Q: What does DFT (r2SCAN) give for the 121Sb Mössbauer parameters of tetragonal AuRh₄La₂Sb₃ in P-4m2?
A: The site-averaged isomer shift δIS (rel. to InSb) is 1.84 mm/s.

Q: What does r2SCAN+rVV10 give for the 121Sb Mössbauer parameters of orthorhombic Y₃LaSb₄ in Cmmm?
A: The site-averaged isomer shift δIS (rel. to InSb) is 1.35 mm/s.

Task: estimate the r2SCAN+rVV10 result for the 121Sb Mössbauer spectrum of CsK3Ag2Sb2 in Pm.
Answer: site-averaged isomer shift δIS (rel. to InSb) 1.07 mm/s

Task: estimate the DFT (r2SCAN) result for the 121Sb Mössbauer parameters of triclinic CrV₃Sb₂P₆O₂₄ in P1.
Answer: site-averaged isomer shift δIS (rel. to InSb) -9.16 mm/s

Q: What does r2SCAN+rVV10 give for the 121Sb Mössbauer parameters of monoclinic Cd₂Ca₂Sb₃ in C2/m?
A: The site-averaged isomer shift δIS (rel. to InSb) is 0.63 mm/s.

Q: What does DFT (r2SCAN) give for the 121Sb Mössbauer parameters of monoclinic ordered Zr₀.₅Ti₀.₅IrSb in Pm?
A: The site-averaged isomer shift δIS (rel. to InSb) is 2.74 mm/s.

Q: What does r2SCAN+rVV10 give for the 121Sb Mössbauer parameters of tetragonal CuY₂Sb₄ in P-4m2?
A: The site-averaged isomer shift δIS (rel. to InSb) is -0.12 mm/s.

Task: estimate the DFT (r2SCAN) result for the 121Sb Mössbauer parameters of orthorhombic Al₂Y₆Sb in Immm.
Answer: site-averaged isomer shift δIS (rel. to InSb) 1.19 mm/s

Task: estimate the r2SCAN+rVV10 result for the 121Sb Mössbauer parameters of tetragonal La₂Sr₄Sb₃O₂ in I4/mmm.
Answer: site-averaged isomer shift δIS (rel. to InSb) 1.61 mm/s

Task: estimate the r2SCAN+rVV10 result for the 121Sb Mössbauer parameters of monoclinic AuNa₂Sb₂ in C2/m.
Answer: site-averaged isomer shift δIS (rel. to InSb) -0.38 mm/s

Q: What does DFT (r2SCAN) give for the 121Sb Mössbauer parameters of monoclinic ordered Zr₀.₅Ti₀.₅Sb in P2₁?
A: The site-averaged isomer shift δIS (rel. to InSb) is 0.79 mm/s.

Q: What does DFT (r2SCAN) give for the 121Sb Mössbauer parameters of monoclinic Ni₅Ta₃Sb₅ in C2?
A: The site-averaged isomer shift δIS (rel. to InSb) is 2.01 mm/s.